DFT results

Ga5NP2As2 [Imm2, No. 44] / DFT-r2SCAN / unit-cell edge length a: 3.787 Å / b: 18.97 Å / cell length c: 5.312 Å
Ti4Ni7Ge6 [Im-3m, No. 229], Co at the Ni position (Co(Ni)) (6-fold site), 1 of 14 replaced / DFT-r2SCAN / unit-cell edge length a: 7.654 Å / average of the 6 shortest interatomic distances from the doping site: 2.377 Å / per-atom volume change ΔV/V0: -0.363 %
ZrPt6Ag [P4/mmm], Zn substituting for Pt (next to 4 Ag and 8 Pt), 4.17% Zn / DFT-r2SCAN / unit-cell edge length a: 3.997 Å / cell length c: 7.970 Å / average of the 12 shortest interatomic distances from the doping site: 2.815 Å / per-atom volume change ΔV/V0: -0.199 %
Mg2Pt6B [Fm-3m] / DFT-r2SCAN / unit-cell edge length a: 8.080 Å